Calculated properties

the second transition state in the aqueous cleavage of the Si-H bond of Si(OSiH3)3-H (a cluster model of silicon's native oxide) by HF with acetic acid (3 further explicit waters, etchant at 1 mol/L, its parts already together, associative path; at this point: Si-H breaks and H transfer) was studied in ωB97M-V/SMD//B3LYP-D4, where its WBI of the Si–H bond to the leaving group equals 0.32, its partial charge on the central Si from IAO population analysis equals 1.84 e and its partial charge on the leaving hydrogen from intrinsic atomic orbital analysis equals -0.31 e.
the intermediate in the aqueous cleavage of the Si-H bond of Si(GeH3)2(OH)-H (a cluster model of SiGe) by HF (3 further explicit waters, etchant at 1 mol/L, associative path; at this point: adduct) was studied in ωB97M-V/SMD//B3LYP-D4, where its WBI of the Si–H bond to the leaving group equals 0.87, its partial charge on the central Si from IAO population analysis equals 0.98 e, its partial charge on the leaving hydrogen from intrinsic atomic orbital analysis equals -0.19 e and its WBI of the newly formed Si–F bond equals 0.36.